Simulation summary

Hf1 Mn2 S6 (P3̄m1, no. 164) was studied in rVV10, where its E_f equals -1.00 eV/atom.
Al1 C3 Ge3 N1 (Pm, no. 6) was studied in HSE06, where its E_f equals 0.01 eV/atom.
Within vdW-DF3-opt2, KCdAs (P4/nmm) (remark: doubtful: it includes the strain energy of another functional's geometry) is found to have an E_f of -0.45 eV/atom.
Ag1 Al1 S1 Te1 (I2₁2₁2₁, no. 24) was studied in LDA, where its E_f equals -0.56 eV/atom.
Within HSE06, Fe3 Li1 Na2 O6 (C2/m, no. 12) is found to have an E_f of -1.78 eV/atom.
N3 Sn2 Y1 (P3̄m1, no. 164) was studied in HSE06, where its E_f equals -0.02 eV/atom.
Al3 As3 In2 Sb2 (R3m, no. 160) was studied in HSE06, where its E_f equals -0.34 eV/atom.
Mo1 O8 W1 Zr1 (P3m1, no. 156) was studied in rVV10 (remark: doubtful: it relaxed to a cell whose proportions differ from the given one's by over 8%), where its E_f equals -2.58 eV/atom.